We ran r2SCAN+rVV10 on the point defect Vac_Se⁰ in Te₃SeO₈ (space group #2) (Se-rich regime) and found that its defect formation energy without geometry optimisation is 8.46 eV and its net magnetic moment change Δμ is 2 μB.
We ran r2SCAN on the (110) surface of Ca2GaNbO6 (space group C2/m) (ending in half a plane of Ga over O, from the bulk band edges) and found that its IP is 5.92 eV.
When the (01-12) Ca₄IrO₆ surface (space group #167) (outermost layer a half layer of Ca, subsurface O) is calculated with r2SCAN, the isotropic part of the surface stress tensor (positive for tension) is 1.3 N/m.
We ran r2SCAN on Ba3ScB9O18 (space group P63/m) and found that its atomic volume is 11.8 Å3/atom.
When C on O's site in ilmenite-type CuVO3 (space group R-3) is calculated with r2SCAN with HSE06 band edges, the (-/2-) level relative to the valence band maximum is 0.99 eV and the (-/2-) level's depth below the conduction band minimum is 0.47 eV.
When the (100) Ta₂FeB₂ surface (space group #127) (outermost layer Fe, subsurface B) is calculated with r2SCAN, the work function φ is 4.34 eV.
We ran r2SCAN with HSE06 band edges on the point defect Na_Sn in NASICON NaSn₂(PO₄)₃ (space group #167) (remark: further charges may be stable) and found that its number of unpaired electrons per defect of charge 0 is 3, its number of unpaired electrons per defect of charge -2 is 1 and its number of unpaired electrons per defect of charge -3 is 0.00.
We ran r2SCAN on the (001) Ag₄Bi₂O₅ surface (space group #52) (outermost layer Bi₂O₂, subsurface Ag (out of AgO), O (out of AgO) and 2 O) and found that its surface energy is 0.41 J/m2.
We ran r2SCAN with HSE06 band edges on the point defect Vac_S in Li₂CdSiS₄ (space group #31) (4b (0.22, 0.83, 0.88)) (remark: further charges may be stable) and found that its (2+/+) level relative to the valence band maximum is 1.62 eV, its (2+/+) level's depth below the conduction band minimum is 2.24 eV, its (+/0) level relative to the valence band maximum is 1.67 eV, its (+/0) level's depth below the conduction band minimum is 2.20 eV, its (0/-) level relative to the valence band maximum is 3.48 eV and its (0/-) level's depth below the conduction band minimum is 0.39 eV.
We ran r2SCAN on the (100) Cd₂Si₂As₃P surface (space group #5) (outermost layer a half layer of As, subsurface CdSi) and found that its surface energy is 0.89 J/m2.
We ran r2SCAN on the (010) PrRe₄Si₂ surface (space group #65) (outermost layer Pr, subsurface Si and, on the other side, outermost layer Si, subsurface 2 Re) and found that its averaged surface energy E_surf is 1.57 J/m2 and its tensile surface stress averaged over both faces and all in-plane directions is -0.1 N/m.
We ran r2SCAN with HSE06 band edges on the point defect Ta_Ho in fergusonite HoTaO₄ (space group #15) (remark: further charges may be stable) and found that its photoluminescence linewidth at 300 K for recombination of a valence-band hole with the defect in charge state +1 is 0.65 eV.
When the (10-17) GeSbTe₃ surface (space group #148) (outermost layer a half layer of Te, subsurface Te (out of SbTe), Ge, Sb (out of SbTe), Te, a half layer of Te and Te) is calculated with r2SCAN+rVV10, the surface energy is 0.28 J/m2.
When Ru on Zr's site in ZrO2 (space group P42/nmc) is calculated with r2SCAN with HSE06 band edges (remark: further charges may be stable), the (4+/2+) level relative to the valence band maximum is 0.97 eV, the (4+/2+) level's depth below the conduction band minimum is 4.74 eV, the (2+/+) level relative to the valence band maximum is 1.52 eV, the (2+/+) level's depth below the conduction band minimum is 4.19 eV, the (0/-) level relative to the valence band maximum is 3.17 eV and the (0/-) level's depth below the conduction band minimum is 2.54 eV.
We ran r2SCAN+rVV10 on the (0001) surface of Sb2Se3 (space group R-3c) (ending in Sb over 3 Se, from the bulk band edges) and found that its CBM depth below vacuum is 3.76 eV. As measured, Sb2Se3 (Pnma) has an electron affinity of 4.15 eV.
When PuO2(SeO3) (space group P21/m) is calculated with r2SCAN+rVV10, the theoretical energy band gap of an isolated layer is 1.53 eV, the theoretical lowest spin-allowed direct gap of the isolated layer is 1.56 eV and the theoretical SOC-included band gap Eg of the monolayer is 1.49 eV.
When Cu₂GeSe₃ (space group #9) is calculated with r2SCAN, the closest Ge–Se contact distance is 2.37 Å and the closest Cu–Se contact distance is 2.39 Å.
When the (001) Sc₂V₃O₈ surface (space group #2) (outermost layer Sc, subsurface 2 O, from the bulk band edges) is calculated with r2SCAN+U, the CBM depth below vacuum is 1.08 eV.
When the Lu_Hf–Lu_Hf pair in m-HfO₂ is calculated with HSE06 (remark: the host may rearrange around Lu_Hf–Lu_Hf(0)), the pair binding energy (positive = bound) for neutral defects is 1.15 eV.
We ran r2SCAN with HSE06 band edges on O on P's site in BeCdSi2P4 (space group I-4) (remark: further charges may be stable) and found that its photoluminescence linewidth at 300 K for recombination of a valence-band hole with the defect in charge state -1 is 0.41 eV.
We ran r2SCAN with HSE06 band edges on the point defect Hᵢ in SrSc₂F₈ (space group #12) (remark: further charges may be stable) and found that its (+/-) level relative to the valence band maximum is 6.38 eV and its (+/-) level's depth below the conduction band minimum is 1.73 eV.
We ran r2SCAN on the (100) Ga₂SnO₄ surface (space group #40) (outermost layer a half layer of SnO, subsurface O) and found that its surface energy is 0.75 J/m2.
When La on Ca's site in CaZrV2O8 (space group I-4m2) is calculated with HSE06 (remark: further charges may be stable), the (+/0) level relative to the valence band maximum is 3.46 eV and the (+/0) level's depth below the conduction band minimum is 0.52 eV.
We ran HSE06 on the Mg_Ti–Y_Ti pair in anatase TiO₂ (space group #141) and found that its metastable (-/2-) level relative to the valence band maximum is 1.80 eV, its metastable (-/2-) level's depth below the conduction band minimum is 1.85 eV, its metastable (2-/3-) level relative to the valence band maximum is 1.11 eV and its metastable (2-/3-) level's depth below the conduction band minimum is 2.54 eV.